Simulation summary

Task: estimate the DFT (r2SCAN) result for tetragonal LaTc₂P₂ (space group I4/mmm).
Answer: minimum plasma frequency over all directions 3.59 eV, ω_p (maximum over directions) 5.05 eV, RMS Fermi velocity v_F,rms 5.05 10⁵ m/s, ρ × λ 15.2 10⁻¹⁶ Ω m², ρλ along the best axis 11.0 10⁻¹⁶ Ω m² and (ρλ)_max (worst axis) 18.8 10⁻¹⁶ Ω m²

Task: estimate the DFT (r2SCAN) result for tetragonal ZrZnGe (space group I4/mmm).
Answer: minimum plasma frequency over all directions 3.11 eV, ω_p (maximum over directions) 4.56 eV, RMS Fermi velocity v_F,rms 5.56 10⁵ m/s, ρ × λ 17.7 10⁻¹⁶ Ω m², ρλ along the best axis 15.0 10⁻¹⁶ Ω m² and (ρλ)_max (worst axis) 27.7 10⁻¹⁶ Ω m²

Task: estimate the DFT (r2SCAN) result for tetragonal V₆CoGa₄ (space group P4/mmm).
Answer: minimum plasma frequency over all directions 2.81 eV, ω_p (maximum over directions) 3.61 eV, RMS Fermi velocity v_F,rms 2.69 10⁵ m/s, ρ × λ 12.7 10⁻¹⁶ Ω m², ρλ along the best axis 11.0 10⁻¹⁶ Ω m² and (ρλ)_max (worst axis) 18.0 10⁻¹⁶ Ω m²

Task: estimate the DFT (r2SCAN) result for orthorhombic Sr₄GaGe₃ (space group Pmm2).
Answer: minimum plasma frequency over all directions 0.49 eV, ω_p (maximum over directions) 2.95 eV, RMS Fermi velocity v_F,rms 4.62 10⁵ m/s, ρ × λ 49.7 10⁻¹⁶ Ω m², ρλ along the best axis 28.4 10⁻¹⁶ Ω m² and (ρλ)_max (worst axis) 795.9 10⁻¹⁶ Ω m²

Task: estimate the DFT (PBE) result for Ca3NiGa3Ge2 (space group P-62m).
Answer: minimum plasma frequency over all directions 2.95 eV, ω_p (maximum over directions) 3.47 eV, RMS Fermi velocity v_F,rms 5.22 10⁵ m/s, ρ × λ 25.4 10⁻¹⁶ Ω m², ρλ along the best axis 24.1 10⁻¹⁶ Ω m² and (ρλ)_max (worst axis) 28.4 10⁻¹⁶ Ω m²

Task: estimate the DFT (r2SCAN) result for CaAu2Zn3 (space group P6/mmm).
Answer: minimum plasma frequency over all directions 5.68 eV, ω_p (maximum over directions) 7.76 eV, RMS Fermi velocity v_F,rms 8.99 10⁵ m/s, ρ × λ 12.0 10⁻¹⁶ Ω m², ρλ along the best axis 8.9 10⁻¹⁶ Ω m² and (ρλ)_max (worst axis) 14.5 10⁻¹⁶ Ω m²

Q: What does DFT (PBEsol) give for hexagonal La₂CI (space group P6₃/mmc)?
A: The minimum plasma frequency over all directions is 0.70 eV, the ω_p (maximum over directions) is 3.51 eV, the RMS Fermi velocity v_F,rms is 4.05 10⁵ m/s, the ρ × λ is 24.5 10⁻¹⁶ Ω m², the ρλ along the best axis is 16.6 10⁻¹⁶ Ω m² and the (ρλ)_max (worst axis) is 461.9 10⁻¹⁶ Ω m².

Q: What does DFT (r2SCAN) give for Ni2Po2I (space group R-3m)?
A: The minimum plasma frequency over all directions is 1.60 eV, the ω_p (maximum over directions) is 4.15 eV, the RMS Fermi velocity v_F,rms is 5.24 10⁵ m/s, the ρ × λ is 21.3 10⁻¹⁶ Ω m², the ρλ along the best axis is 15.4 10⁻¹⁶ Ω m² and the (ρλ)_max (worst axis) is 93.9 10⁻¹⁶ Ω m².

Task: estimate the DFT (PBE) result for awaruite (FeNi₃).
Answer: minimum plasma frequency over all directions 5.96 eV, ω_p (maximum over directions) 5.96 eV, RMS Fermi velocity v_F,rms 4.22 10⁵ m/s, ρ × λ 8.3 10⁻¹⁶ Ω m², ρλ along the best axis 8.3 10⁻¹⁶ Ω m² and (ρλ)_max (worst axis) 8.3 10⁻¹⁶ Ω m²

Task: estimate the DFT (PBE) result for tetragonal WGa₂Ge (space group P4₂/mnm).
Answer: minimum plasma frequency over all directions 2.25 eV, ω_p (maximum over directions) 2.73 eV, RMS Fermi velocity v_F,rms 3.96 10⁵ m/s, ρ × λ 31.6 10⁻¹⁶ Ω m², ρλ along the best axis 30.1 10⁻¹⁶ Ω m² and (ρλ)_max (worst axis) 35.0 10⁻¹⁶ Ω m²

Q: What does r2SCAN+rVV10 give for tetragonal LiCu₂P₂ (space group I4/mmm)?
A: The minimum plasma frequency over all directions is 4.87 eV, the ω_p (maximum over directions) is 5.02 eV, the RMS Fermi velocity v_F,rms is 8.43 10⁵ m/s, the ρ × λ is 17.2 10⁻¹⁶ Ω m², the ρλ along the best axis is 16.7 10⁻¹⁶ Ω m² and the (ρλ)_max (worst axis) is 17.4 10⁻¹⁶ Ω m².

Q: What does DFT (PBE) give for orthorhombic Y₂MoRuB₄ (space group Pmn2₁)?
A: The minimum plasma frequency over all directions is 0.74 eV, the ω_p (maximum over directions) is 0.95 eV, the RMS Fermi velocity v_F,rms is 1.53 10⁵ m/s, the ρ × λ is 118.0 10⁻¹⁶ Ω m², the ρλ along the best axis is 105.1 10⁻¹⁶ Ω m² and the (ρλ)_max (worst axis) is 138.8 10⁻¹⁶ Ω m².

Task: estimate the DFT (PBEsol) result for Sr3Si3H2 (space group Cmcm).
Answer: minimum plasma frequency over all directions 1.16 eV, ω_p (maximum over directions) 4.04 eV, RMS Fermi velocity v_F,rms 4.18 10⁵ m/s, ρ × λ 30.1 10⁻¹⁶ Ω m², ρλ along the best axis 15.8 10⁻¹⁶ Ω m² and (ρλ)_max (worst axis) 105.9 10⁻¹⁶ Ω m²

Q: What does DFT (PBEsol) give for orthorhombic Ta₅Mo₂B₄C₄ (space group Immm)?
A: The minimum plasma frequency over all directions is 2.37 eV, the ω_p (maximum over directions) is 5.11 eV, the RMS Fermi velocity v_F,rms is 4.89 10⁵ m/s, the ρ × λ is 14.3 10⁻¹⁶ Ω m², the ρλ along the best axis is 10.7 10⁻¹⁶ Ω m² and the (ρλ)_max (worst axis) is 38.0 10⁻¹⁶ Ω m².

Task: estimate the DFT (PBE) result for Sc3P (space group Pnma).
Answer: minimum plasma frequency over all directions 1.04 eV, ω_p (maximum over directions) 1.22 eV, RMS Fermi velocity v_F,rms 1.21 10⁵ m/s, ρ × λ 48.6 10⁻¹⁶ Ω m², ρλ along the best axis 43.8 10⁻¹⁶ Ω m² and (ρλ)_max (worst axis) 56.3 10⁻¹⁶ Ω m²